First-principles data

PtLaGe2As [I4mm] was studied in SevenNet-l3i5 (machine-learned potential) (remark: doubtful: it relaxed to a cell whose proportions differ from the given one's by over 8%), where its lowest optical phonon at the zone centre (negative if imaginary) equals 25.65 cm⁻¹. Ti3ReAu2 [P4/mmm] was studied in OFR2, where its net moment equals 0.16 μB per atom. Within r²SCAN, Hf3SeS5 [R3] is found to have a hole mass (harmonic mean over directions) of 0.755 m_e. Within PET-OMAD-S (machine-learned potential), NbIrSn [F-43m] is found to have a longitudinal speed of sound in a polycrystal of 4.777 km/s, a transverse speed of sound in a polycrystal of 2.305 km/s and an elastic Debye temperature of 286.1 K. Within HSE, Ca2Ga2In [Immm] is found to have a density of states within about 0.2 eV of the Fermi level of 0.504 states/eV per atom. ZrInNaF6 [P312] (constrained to the NaInTiF6 lattice) was studied in GGA-PBEsol, where its lowest optical phonon at the zone centre (negative if imaginary) equals 34.62 cm⁻¹, its mean electronic relative permittivity equals 2.577, its long-wavelength refractive index (mean over directions) equals 1.605 and its birefringence (extraordinary less ordinary index) equals 0.030. NbTaSnO6 [Cm] (under biaxial strain of -0.5% in the (001) plane) was studied in HSE, where its strain normal to the (001) plane equals 0.815 %. CsLuS2O8 [P-3m1] was studied in EV93 (remark: doubtful), where its hole mass (harmonic mean over directions) equals 5.181 m_e. SnAl4 [I4/m] was studied in mBEEF, where its volume equals 18.2 Å³ per atom. Within PET-OMat-S+D3(BJ) (machine-learned potential), ZnMgGeS4 [I-4] (+1.2% strain applied along the [110] axis) is found to have an energy relative to the unstrained cell of 0.592 meV/atom and a uniaxial stress, positive in tension of 0.751 GPa. ordered GaTe0.5Se0.5 [P4mm] was studied in LDA, where its density of states within about 0.2 eV of the Fermi level equals 0.380 states/eV per atom and its mean Fermi velocity equals 8.993 10⁵ m/s. NiMg5 [P4/mmm] was studied in MACE-MPA-0 (machine-learned potential), where its energy of formation equals -0.05 eV per atom. Within r²SCAN, NbSiAs [P4/nmm] (under biaxial strain of -3% in the (110) plane) is found to have a strain normal to the (110) plane of 1.258 %. Within r²SCAN+D3(BJ), GaBr2I [P-1] (at 2 GPa) is found to have a volume of 30.9 Å³ per atom. Within r²SCAN, ZnAu3Sc2Mg2 [P-4m2] is found to have a volume of 18.1 Å³ per atom. Within GGA-PBEsol, TiCu2Se3 [C2/m] is found to have a shear modulus (Hill average) of 29.67 GPa, a Young's modulus (Hill average) of 76.15 GPa, a Poisson's ratio (Hill average) of 0.283, a longitudinal speed of sound in a polycrystal of 4.010 km/s, a transverse speed of sound in a polycrystal of 2.205 km/s and an elastic Debye temperature of 275.8 K.